First-principles data

tetragonal CaYAu4Zn2 (P4/mmm, tetragonal) was studied in DFT (r2SCAN) (remark: elastically unstable), where its single-crystal elastic constant C11 equals 73.2 GPa, its single-crystal elastic constant C12 equals 105 GPa, its single-crystal elastic constant C13 equals 77.7 GPa, its single-crystal elastic constant C33 equals 99.6 GPa, its single-crystal elastic constant C44 equals -16.6 GPa and its single-crystal elastic constant C66 equals 11.1 GPa. orthorhombic FeRu6Ga5 (Cmmm, orthorhombic) was studied in DFT (r2SCAN), where its single-crystal elastic constant C11 equals 385 GPa, its single-crystal elastic constant C12 equals 122 GPa, its single-crystal elastic constant C13 equals 175 GPa, its single-crystal elastic constant C22 equals 383 GPa, its single-crystal elastic constant C23 equals 174 GPa and its single-crystal elastic constant C33 equals 339 GPa. cubic ThBe13 (Fm-3c, cubic) was studied in DFT (r2SCAN), where its single-crystal elastic constant C11 equals 285 GPa, its single-crystal elastic constant C12 equals 36.6 GPa and its single-crystal elastic constant C44 equals 129 GPa. Within r2SCAN+rVV10, C4H6CdO2S4 (C2/c) is found to have a single-crystal elastic constant C44 of 8.1 GPa, a single-crystal elastic constant C55 of 9.1 GPa, a single-crystal elastic constant C66 of 13.3 GPa, a single-crystal elastic constant C15 of -3.7 GPa, a single-crystal elastic constant C25 of 3.4 GPa and a single-crystal elastic constant C35 of -1.8 GPa. Fe3TiSb2(PO4)6 (P1) was studied in r2SCAN+U, where its single-crystal elastic constant C44 equals 17.0 GPa, its single-crystal elastic constant C55 equals 9.3 GPa, its single-crystal elastic constant C66 equals 45.8 GPa, its single-crystal elastic constant C14 equals 0.2 GPa, its single-crystal elastic constant C15 equals -2.8 GPa and its single-crystal elastic constant C16 equals -0.2 GPa. Within DFT (r2SCAN), orthorhombic Mn3N (Amm2, orthorhombic) is found to have a single-crystal elastic constant C11 of 257 GPa, a single-crystal elastic constant C12 of 23.2 GPa, a single-crystal elastic constant C13 of 15.9 GPa, a single-crystal elastic constant C22 of 232 GPa, a single-crystal elastic constant C23 of 60.0 GPa and a single-crystal elastic constant C33 of 228 GPa. Within r2SCAN+rVV10, BiSbTe2S (R3m) is found to have a single-crystal elastic constant C11 of 82.4 GPa, a single-crystal elastic constant C12 of 21.0 GPa, a single-crystal elastic constant C13 of 17.2 GPa, a single-crystal elastic constant C33 of 32.3 GPa, a single-crystal elastic constant C44 of 15.1 GPa and a single-crystal elastic constant C14 of -7.8 GPa. Within DFT (r2SCAN), monoclinic Mg3SeS2 (Cc, monoclinic) is found to have a single-crystal elastic constant C44 of 17.3 GPa, a single-crystal elastic constant C55 of 17.2 GPa, a single-crystal elastic constant C66 of 23.6 GPa, a single-crystal elastic constant C15 of 9.1 GPa, a single-crystal elastic constant C25 of -8.9 GPa and a single-crystal elastic constant C35 of 0.0 GPa. Within r2SCAN+rVV10, monoclinic K2MoO2S2 (potassium dioxodithiomolybdate) (C2/c, monoclinic) is found to have a single-crystal elastic constant C11 of 31.3 GPa, a single-crystal elastic constant C12 of 15.6 GPa, a single-crystal elastic constant C13 of 9.9 GPa, a single-crystal elastic constant C22 of 49.0 GPa, a single-crystal elastic constant C23 of 18.8 GPa and a single-crystal elastic constant C33 of 44.5 GPa. Within DFT (r2SCAN), orthorhombic CaAgVO4 (Pnma, orthorhombic) is found to have a single-crystal elastic constant C11 of 93.2 GPa, a single-crystal elastic constant C12 of 18.4 GPa, a single-crystal elastic constant C13 of 49.3 GPa, a single-crystal elastic constant C22 of 115 GPa, a single-crystal elastic constant C23 of 34.4 GPa and a single-crystal elastic constant C33 of 142 GPa. Within r2SCAN+rVV10, AgBiSbS4 (Imma) is found to have a single-crystal elastic constant C11 of 83.0 GPa, a single-crystal elastic constant C12 of 44.5 GPa, a single-crystal elastic constant C13 of 51.4 GPa, a single-crystal elastic constant C22 of 89.4 GPa, a single-crystal elastic constant C23 of 62.2 GPa and a single-crystal elastic constant C33 of 80.5 GPa. Within DFT (r2SCAN), monoclinic CoNiSb4 (P2/m, monoclinic) is found to have a single-crystal elastic constant C46 of -2.3 GPa. monoclinic AgCoF3 (C2/m, monoclinic) was studied in r2SCAN+U, where its single-crystal elastic constant C11 equals 95.6 GPa, its single-crystal elastic constant C12 equals 63.2 GPa, its single-crystal elastic constant C13 equals 51.4 GPa, its single-crystal elastic constant C22 equals 163 GPa, its single-crystal elastic constant C23 equals 72.9 GPa and its single-crystal elastic constant C33 equals 98.7 GPa. Within r2SCAN+U, orthorhombic CuCoPdO4 (Imma, orthorhombic) is found to have a single-crystal elastic constant C44 of 82.7 GPa, a single-crystal elastic constant C55 of 75.2 GPa and a single-crystal elastic constant C66 of 55.2 GPa. Within r2SCAN+U+rVV10, Fe2(C2O4)(HPO4)2·4H2O (P21/c) is found to have a single-crystal elastic constant C44 of 30.2 GPa, a single-crystal elastic constant C55 of 21.4 GPa, a single-crystal elastic constant C66 of 21.1 GPa, a single-crystal elastic constant C15 of 3.4 GPa, a single-crystal elastic constant C25 of 7.3 GPa and a single-crystal elastic constant C35 of -2.8 GPa. Within r2SCAN+rVV10, K2Sb2Se3S (P1) is found to have a single-crystal elastic constant C44 of 8.1 GPa, a single-crystal elastic constant C55 of 7.5 GPa, a single-crystal elastic constant C66 of 4.1 GPa, a single-crystal elastic constant C14 of -0.3 GPa, a single-crystal elastic constant C15 of -0.8 GPa and a single-crystal elastic constant C16 of 2.1 GPa. Sr4AuGa3 (Pmm2) was studied in DFT (r2SCAN), where its single-crystal elastic constant C44 equals 19.3 GPa, its single-crystal elastic constant C55 equals 13.3 GPa and its single-crystal elastic constant C66 equals 19.9 GPa. Within DFT (r2SCAN), Ni3PtO (Pm-3m) is found to have a single-crystal elastic constant C11 of 290 GPa, a single-crystal elastic constant C12 of 107 GPa and a single-crystal elastic constant C44 of 64.2 GPa. orthorhombic Ba2MgIr2Ga (Ibam, orthorhombic) was studied in DFT (r2SCAN), where its single-crystal elastic constant C11 equals 68.3 GPa, its single-crystal elastic constant C12 equals 31.6 GPa, its single-crystal elastic constant C13 equals 32.5 GPa, its single-crystal elastic constant C22 equals 34.9 GPa, its single-crystal elastic constant C23 equals 33.0 GPa and its single-crystal elastic constant C33 equals 66.1 GPa. YMg3Ag (P21/m) was studied in DFT (r2SCAN), where its single-crystal elastic constant C11 equals 77.2 GPa, its single-crystal elastic constant C12 equals 28.4 GPa, its single-crystal elastic constant C13 equals 41.4 GPa, its single-crystal elastic constant C22 equals 86.6 GPa, its single-crystal elastic constant C23 equals 21.1 GPa and its single-crystal elastic constant C33 equals 93.3 GPa. Within DFT (r2SCAN), monoclinic NaNd2OsO6 (P21/c, monoclinic) is found to have a single-crystal elastic constant C44 of 73.4 GPa, a single-crystal elastic constant C55 of 54.5 GPa, a single-crystal elastic constant C66 of 68.7 GPa, a single-crystal elastic constant C15 of -2.8 GPa, a single-crystal elastic constant C25 of -8.4 GPa and a single-crystal elastic constant C35 of 9.1 GPa. Within r2SCAN+U, monoclinic CsFeP2O7 (cesium iron(III) diphosphate) (P21/c, monoclinic) is found to have a single-crystal elastic constant C46 of -1.1 GPa. Pd2InF8 (C2/m) was studied in r2SCAN+rVV10, where its single-crystal elastic constant C46 equals 4.3 GPa. Within r2SCAN+rVV10, triclinic Au2(Se6)(AsF6)2 (P-1, triclinic) is found to have a single-crystal elastic constant C45 of -5.9 GPa, a single-crystal elastic constant C46 of 1.0 GPa and a single-crystal elastic constant C56 of 3.0 GPa. RbAuS (Cmcm) was studied in r2SCAN+rVV10, where its single-crystal elastic constant C44 equals 15.3 GPa, its single-crystal elastic constant C55 equals 5.3 GPa and its single-crystal elastic constant C66 equals 4.3 GPa. monoclinic Y2RhGeSi (C2/m, monoclinic) was studied in DFT (r2SCAN), where its single-crystal elastic constant C46 equals -2.1 GPa. Within r2SCAN+rVV10, monoclinic Sr3SbAs (P21/c, monoclinic) is found to have a single-crystal elastic constant C11 of 80.5 GPa, a single-crystal elastic constant C12 of 20.6 GPa, a single-crystal elastic constant C13 of 18.6 GPa, a single-crystal elastic constant C22 of 60.2 GPa, a single-crystal elastic constant C23 of 22.1 GPa and a single-crystal elastic constant C33 of 50.0 GPa. Within DFT (r2SCAN), monoclinic YMg3In2 (C2/m, monoclinic) is found to have a single-crystal elastic constant C46 of 0.5 GPa. orthorhombic Zr4AgAuC2 (Amm2, orthorhombic) was studied in DFT (r2SCAN), where its single-crystal elastic constant C11 equals 296 GPa, its single-crystal elastic constant C12 equals 84.4 GPa, its single-crystal elastic constant C13 equals 107 GPa, its single-crystal elastic constant C22 equals 281 GPa, its single-crystal elastic constant C23 equals 89.9 GPa and its single-crystal elastic constant C33 equals 239 GPa. Within DFT (r2SCAN), TiTaSbO6 (P-1) is found to have a single-crystal elastic constant C45 of -0.3 GPa, a single-crystal elastic constant C46 of 1.5 GPa and a single-crystal elastic constant C56 of 5.5 GPa. Within r2SCAN+rVV10, monoclinic SrYScTe4 (P2/m, monoclinic) is found to have a single-crystal elastic constant C44 of 22.3 GPa, a single-crystal elastic constant C55 of 26.8 GPa, a single-crystal elastic constant C66 of 27.8 GPa, a single-crystal elastic constant C15 of -11.6 GPa, a single-crystal elastic constant C25 of 8.5 GPa and a single-crystal elastic constant C35 of -1.4 GPa. triclinic Fe2Mo3O12 (iron(III) molybdate) (P-1, triclinic) was studied in r2SCAN+U, where its single-crystal elastic constant C45 equals 1.3 GPa, its single-crystal elastic constant C46 equals 2.7 GPa and its single-crystal elastic constant C56 equals -2.6 GPa.